Compound; Symmetry; Case; Theory; Minimum Zr–Se interatomic distance in charge state +2 [Å]; Zr displacement from the ideal lattice site, charge state +2 [Å]; Minimum Zr–Se interatomic distance in charge state +1 [Å]; Zr displacement from the ideal lattice site, charge state +1 [Å]; Minimum Zr–Se interatomic distance in charge state 0 [Å]; Zr displacement from the ideal lattice site, charge state 0 [Å]
tetragonal ordered Mg0.5Zn0.5Se; P-4m2, tetragonal; zirconium substituting for magnesium, an ordered alloy; r²SCAN+rVV10; 2.57; 0.01; 2.61; 0.01; 2.66; 0.02